Simulation summary

Formula, Symmetry, measured, Functional, Remark, ΔH_f [eV atom⁻¹]
Au4Si, "P4/nmm, no. 129", -, GAM, doubtful: it includes the strain energy of another functional's geometry, 0.05
Ca3In2O5Se, "P4/mmm, no. 123", -, r2SCAN meta-GGA, -, -2.25
SrCdW2O8, "I-4, no. 82", -, r2SCAN meta-GGA, -, -2.45
scheelite-type BaWO4, I41/a, "formation enthalpy -1703 kJ/mol, or -2.942 eV/atom (298 K)", GGA-PBEsol, -, -2.70
Hf4Co3Au, "Pm, no. 6", -, SevenNet-l3i5 (machine-learned potential), -, -0.41
HfPt2S6, "C2/m, no. 12", -, rev-vdW-DF2, -, -0.84
stannite Cu2ZnGeSe4, -, -, r2SCAN+D3(BJ), doubtful: it includes the strain energy of another functional's geometry, -0.41
MgCd2SSe2, "P3m1, no. 156", -, BEEF-vdW, -, -0.77
CdSb2SeSCl2, "Cm, no. 8", -, GGA-PBEsol, -, -0.41
Ge2BiSe3, "C2/m, no. 12", -, SevenNet-0 (machine-learned potential), doubtful: it includes the strain energy of another functional's geometry, -0.18
CrAg5, C2/m, -, GGA-PBEsol, -, 0.20
MnAgIn2Te4, "I-42m, no. 121", -, DFT-LDA, doubtful: it includes the strain energy of another functional's geometry, -0.04
Co4AsP3O4, Cm, -, GGA-PBEsol, -, -1.02
Bi4As2Se3, "P-3m1, no. 164", -, rev-vdW-DF2, -, -0.20
KCdCO3Cl, "P-6m2, no. 187", -, SCAN, -, -1.67
C8H6CrSe4, "P-1, no. 2", -, HSE06 hybrid DFT, doubtful: it includes the strain energy of another functional's geometry, 0.48